DFT results

Calculations on PtPdSi₂ [Pmn2₁] with PBEsol yield a ρ of 10.09 g cm⁻³, a mean nearest-neighbor separation of 2.423 angstrom, a length of lattice vector a of 3.560 angstrom, a lattice parameter b of 5.545 angstrom, a length of lattice vector c of 5.966 angstrom and an average nearest-neighbor distance at the 10-coordinate Pt site of 2.653 angstrom.
Calculations on Co₂Ta [Fd-3m] with PBEsol yield a ρ of 13.57 g cm⁻³, a mean nearest-neighbor separation of 2.482 angstrom, a length of lattice vector a of 6.638 angstrom and an average nearest-neighbor distance at the 6-coordinate Co site of 2.347 angstrom. In experiments on it, a = 6.761 Å (C15, 298 K). In experiments on Co2Ta (α, MgZn2 type, P63/mmc), the density is 12.73 g/cm³ (X-ray density, X-ray diffraction).
With PBEsol, we obtain for Cd4As2S [P3m1] a ρ of 5.259 g cm⁻³, a mean nearest-neighbor separation of 2.514 angstrom, a length of lattice vector a of 4.447 angstrom, a length of lattice vector c of 11.65 angstrom and an average distance from the Cd site to the atoms in its nearest-neighbour shell of 2.657 angstrom.
With PBEsol, we obtain for Ni₃PtGe₄ [Pm] a ρ of 9.871 g cm⁻³, a mean nearest-neighbor separation of 2.363 angstrom, a length of lattice vector a of 5.390 angstrom, a lattice parameter b of 3.519 angstrom, a length of lattice vector c of 5.868 angstrom and a β (conventional cell) of 90.16 °.
Calculations on β-HgS [F-43m] with r2SCAN yield a ρ of 7.379 g cm⁻³, a mean nearest-neighbor separation of 2.571 angstrom, a length of lattice vector a of 5.938 angstrom and an average nearest-neighbor distance at the 4-coordinate S site of 2.571 angstrom. Experimentally, HgS (F-43m) has a density of 7730 kg/m³ (β, 298 K) and a = 5.85 Å (cF8).
Calculations on γ-GeTe with rev-vdW-DF2 yield a ρ of 6.141 g cm⁻³, a length of lattice vector a of 12.00 angstrom, a lattice parameter b of 4.213 angstrom and a length of lattice vector c of 4.282 angstrom. When GeTe (R3m) is measured, the density is 6.2 g/cm³.
Calculations on NbCrN₂ [Imma] with PBEsol yield a ρ of 7.497 g cm⁻³, a mean nearest-neighbor separation of 2.089 angstrom, a length of lattice vector a of 6.047 angstrom, a lattice parameter b of 8.529 angstrom and a length of lattice vector c of 5.942 angstrom.
Calculations on SiGeC₄As₈ [P-43m] with PBE yield a ρ of 1.198 g cm⁻³, a mean nearest-neighbor separation of 1.883 angstrom, a length of lattice vector a of 10.12 angstrom and an average distance from the As site to the atoms in its nearest-neighbour shell of 1.764 angstrom.
Calculations on TaHfSe₄ [C2/m] with PBE+D3(BJ) yield a ρ of 8.334 g cm⁻³, a mean nearest-neighbor separation of 2.614 angstrom, a length of lattice vector a of 13.65 angstrom, a lattice parameter b of 3.561 angstrom, a length of lattice vector c of 6.200 angstrom and a β (conventional cell) of 116.8 °.
Calculations on Ti₂NiCo₃ [Amm2] with PBEsol yield a ρ of 7.883 g cm⁻³, a mean nearest-neighbor separation of 2.443 angstrom, a length of lattice vector a of 3.626 angstrom, a lattice parameter b of 3.527 angstrom, a length of lattice vector c of 10.91 angstrom and an average nearest-neighbor distance at the 12-coordinate Ti site of 2.574 angstrom.
With PBE, we obtain for TaCrN₂ [P4/mmm] (↑↓↑↓ spin stacking of (110) planes) a ρ of 10.80 g cm⁻³ and a mean nearest-neighbor separation of 2.138 angstrom.
Calculations on MgZn5P4 [P-42m] with PBE yield a ρ of 4.129 g cm⁻³, a mean nearest-neighbor separation of 2.475 angstrom, a length of lattice vector a of 5.789 angstrom, a length of lattice vector c of 5.702 angstrom and an average nearest-neighbor distance at the 6-coordinate P site of 2.495 angstrom.
Calculations on MoGeHf [I4mm] with PBEsol yield a ρ of 11.39 g cm⁻³, a mean nearest-neighbor separation of 2.749 angstrom, a length of lattice vector a of 3.380 angstrom, a length of lattice vector c of 8.858 angstrom and an average nearest-neighbor distance at the 10-coordinate Hf site of 2.861 angstrom.
Calculations on BiSnFeSr [I4/mmm] with PBEsol yield a ρ of 7.419 g cm⁻³, a mean nearest-neighbor separation of 2.922 angstrom, a length of lattice vector a of 4.320 angstrom, a length of lattice vector c of 22.61 angstrom and an average nearest-neighbor distance at the 4-coordinate Sn site of 3.055 angstrom.
Calculations on ZnLi₂O₂ [P-3m1] with PBEsol yield a ρ of 4.271 g cm⁻³, a mean nearest-neighbor separation of 1.962 angstrom, a length of lattice vector a of 3.128 angstrom, a length of lattice vector c of 5.106 angstrom and an average nearest-neighbor distance at the 6-coordinate Zn site of 2.180 angstrom.
Calculations on SnOS [P4/nmm] with PBE+D3(BJ) yield a ρ of 5.931 g cm⁻³, a mean nearest-neighbor separation of 2.390 angstrom, a length of lattice vector a of 3.543 angstrom, a length of lattice vector c of 7.439 angstrom and an average nearest-neighbor distance at the 4-coordinate Sn site of 2.174 angstrom. Experimentally, SnOS (phase not stated) has a density of 5.31 g/cm³ (experimental, not X-ray).